Computed values

At the PBE+U level, Na2MnSiO4 [#31] shows a formation energy per atom of -2.5 eV/atom.